Calculated properties

With LDA, we obtain for At2Br [C2] (remark: without LO-TO splitting) a highest phonon wavenumber at q = 0 (without LO–TO splitting) of 156 cm⁻¹.
With GGA-PBEsol, we obtain for Ba$_{2}$PtAs$_{2}$ [C2/m] (remark: without LO-TO splitting) a highest phonon wavenumber at q = 0 (without LO–TO splitting) of 208 cm⁻¹.
Calculations on LaAuS$_{2}$ [C2/m] with GGA-PBEsol (remark: without LO-TO splitting) yield a highest phonon wavenumber at q = 0 (without LO–TO splitting) of 378 cm⁻¹.
With GGA-PBEsol, we obtain for V$_{3}$Ru$_{2}$Ga$_{2}$ [R$\bar{3}$m] (remark: without LO-TO splitting) a highest phonon wavenumber at q = 0 (without LO–TO splitting) of 293 cm⁻¹.
Calculations on Cr4AlGeC2 [P-6m2] with GGA-PBEsol (remark: without LO-TO splitting) yield a highest phonon wavenumber at q = 0 (without LO–TO splitting) of 693 cm⁻¹.
With PET-OMat-S (machine-learned potential), we obtain for Ti2PtNi2 [P4/mbm] (remark: without LO-TO splitting) a highest phonon wavenumber at q = 0 (without LO–TO splitting) of 297 cm⁻¹.
With PET-OMat-S (machine-learned potential), we obtain for Sr$_{2}$Ni$_{3}$ [Immm] (remark: without LO-TO splitting) a highest phonon wavenumber at q = 0 (without LO–TO splitting) of 223 cm⁻¹.
Calculations on Ti$_{3}$MoAl$_{2}$ [P$\bar{3}$m1] with EAM (force field) (remark: without LO-TO splitting) yield a highest phonon wavenumber at q = 0 (without LO–TO splitting) of 272 cm⁻¹.
With SevenNet-0 (machine-learned potential), we obtain for CaLaPdAu [F-43m] (remark: without LO-TO splitting) a highest phonon wavenumber at q = 0 (without LO–TO splitting) of 146 cm⁻¹.
Calculations on Mg$_{3}$Y$_{4}$Bi [R$\bar{3}$m] with PET-OMAD-S (machine-learned potential) (remark: without LO-TO splitting) yield a highest phonon wavenumber at q = 0 (without LO–TO splitting) of 217 cm⁻¹.
With rVV10, we obtain for ScSbSeTe$_{2}$ [C2/m] (remark: without LO-TO splitting) a highest phonon wavenumber at q = 0 (without LO–TO splitting) of 235 cm⁻¹.
Calculations on Co$_{3}$PtNi$_{3}$ [P6$_{3}$/m] with GGA-PBEsol (remark: without LO-TO splitting) yield a highest phonon wavenumber at q = 0 (without LO–TO splitting) of 278 cm⁻¹.
With Stillinger-Weber (force field), we obtain for Cd$_{3}$Hg$_{2}$S$_{5}$ [Imm2] (remark: without LO-TO splitting) a highest phonon wavenumber at q = 0 (without LO–TO splitting) of 375 cm⁻¹.
With SevenNet-l3i5 (machine-learned potential), we obtain for trinickel boride (Ni$_{3}$B) [Cmcm] (remark: without LO-TO splitting) a highest phonon wavenumber at q = 0 (without LO–TO splitting) of 574 cm⁻¹.
With GGA-PBEsol, we obtain for Hf$_{3}$Mo$_{2}$Pd [Cmmm] (remark: without LO-TO splitting) a highest phonon wavenumber at q = 0 (without LO–TO splitting) of 181 cm⁻¹.
With SevenNet-0 (machine-learned potential), we obtain for Y2Ni2Te [P-6m2] (remark: without LO-TO splitting) a highest phonon wavenumber at q = 0 (without LO–TO splitting) of 177 cm⁻¹.
Calculations on YPtGa$_{4}$ [Cmcm] with PET-MAD-S 1.6 (machine-learned potential) (remark: without LO-TO splitting) yield a highest phonon wavenumber at q = 0 (without LO–TO splitting) of 248 cm⁻¹.
With GGA-PBEsol, we obtain for InAl$_{2}$PSb$_{2}$ [P3m1] (remark: without LO-TO splitting) a highest phonon wavenumber at q = 0 (without LO–TO splitting) of 337 cm⁻¹.
With MACE-MPA-0 (machine-learned potential), we obtain for WTiO$_{4}$ [P2$_{1}$] (remark: without LO-TO splitting) a highest phonon wavenumber at q = 0 (without LO–TO splitting) of 583 cm⁻¹.
Calculations on TlSbO$_{4}$ [Cmmm] with MACE-MPA-0 (machine-learned potential) (remark: without LO-TO splitting) yield a highest phonon wavenumber at q = 0 (without LO–TO splitting) of 663 cm⁻¹.
With N12, we obtain for strontium tellurate (SrTeO$_{4}$) [C2/c] (remark: without LO-TO splitting) a highest phonon wavenumber at q = 0 (without LO–TO splitting) of 780 cm⁻¹.
Calculations on Pd3Se2 [Cmcm] with GGA-PBEsol (remark: without LO-TO splitting) yield a highest phonon wavenumber at q = 0 (without LO–TO splitting) of 211 cm⁻¹.
Calculations on MnRhPtAl [F$\bar{4}$3m] with PET-OMat-S (machine-learned potential) (remark: without LO-TO splitting) yield a highest phonon wavenumber at q = 0 (without LO–TO splitting) of 269 cm⁻¹.
Calculations on Ti$_{3}$In$_{2}$Se$_{6}$ [C2/m] with MACE-MPA-0 (machine-learned potential) (remark: without LO-TO splitting) yield a highest phonon wavenumber at q = 0 (without LO–TO splitting) of 252 cm⁻¹.
Calculations on AcHO2 [P21] with SevenNet-l3i5 (machine-learned potential) (remark: doubtful; without LO-TO splitting) yield a highest phonon wavenumber at q = 0 (without LO–TO splitting) of 3646 cm⁻¹.
Calculations on Ti$_{7}$Ni$_{3}$ [P6$_{3}$mc] with GGA-PBEsol (remark: without LO-TO splitting) yield a highest phonon wavenumber at q = 0 (without LO–TO splitting) of 301 cm⁻¹.
Calculations on Pt$_{3}$Ni$_{5}$ [P4/mmm] with MACE-MPA-0 (machine-learned potential) (remark: without LO-TO splitting) yield a highest phonon wavenumber at q = 0 (without LO–TO splitting) of 238 cm⁻¹.
With rVV10, we obtain for MnTa$_{2}$F$_{12}$ [P$\bar{1}$] (remark: without LO-TO splitting) a highest phonon wavenumber at q = 0 (without LO–TO splitting) of 695 cm⁻¹.
Calculations on HfTiCu [I4mm] with GGA-PBEsol (remark: without LO-TO splitting) yield a highest phonon wavenumber at q = 0 (without LO–TO splitting) of 246 cm⁻¹.
Calculations on InBi3Te4 [I4/mmm] with SevenNet-l3i5 (machine-learned potential) (remark: without LO-TO splitting) yield a highest phonon wavenumber at q = 0 (without LO–TO splitting) of 90 cm⁻¹.
Calculations on Ba2MgS2I2 [I4/mmm] with PET-MAD-S 1.6 (machine-learned potential) (remark: without LO-TO splitting) yield a highest phonon wavenumber at q = 0 (without LO–TO splitting) of 338 cm⁻¹.
With PET-OMAD-S (machine-learned potential), we obtain for Nb5Al3 [I4/mcm] (remark: without LO-TO splitting) a highest phonon wavenumber at q = 0 (without LO–TO splitting) of 487 cm⁻¹.